Calculated properties

Calculations on [Ag(OH)(H2O)] in aqueous solution (linear singlet complex) with ωB97M-V/SMD//B3LYP-D4 with no outer waters yield an Ag–OH Wiberg bond index of 0.34 and an Ag–OH₂ bond order (Wiberg) of 0.17.